Simulation summary

At the r²SCAN level, SrPd<sub>2</sub>P<sub>3</sub> (space group P2<sub>1</sub>/c, no. 14) shows an electron density of states mass of 1.5 m_e, an effective density of conduction states at 300 K of 4.5e+19 per cm³, a distance to the next conduction band of 0.00 eV, a hole mass of 0.42 m_e, a hole density of states mass of 1.4 m_e and an effective density of valence states at 300 K of 4.1e+19 per cm³.